According to r²SCAN, an O vacancy with added N near the interface of amorphous SiO2 on amorphous InGaZnO4 (model 2) (0.5 Å into the amorphous InGaZnO4 from interface 2) (remark: one site in one model; shallow levels aren't counted; includes a wider rearrangement of the stack) has a q(EF = E_VBM), a-InGaZnO4 of 2 e and an equilibrium charge state at EF = EC in a-InGaZnO4 of -1 e.
At the HSE level, O interstitial near the amorphous HfO2/amorphous InGaZnO4 interface (1.8 Å into the amorphous HfO2 from interface 1, bonded to 3 Hf at charge +2, bonded to 1 Ga + 2 Hf + 1 In at charge -2) (remark: one site in one model; shallow levels aren't counted; a charge that is stable in HSE06 wasn't tried in r2SCAN; the defect moves or rebonds away from this site; its depth differs with its charge) shows a q(EF = E_VBM), a-InGaZnO4 of 2 e and an equilibrium charge state at EF = EC in a-InGaZnO4 of -2 e.
According to TASK, N on O's site near the interface of amorphous Al2O3 on amorphous InGaZnO4 (0.2 Å into the amorphous InGaZnO4 from interface 1) (remark: one site in one model; shallow levels aren't counted; includes a wider rearrangement of the stack) has a q(EF = E_VBM), a-InGaZnO4 of 4 e and an equilibrium charge state at EF = EC in a-InGaZnO4 of -1 e.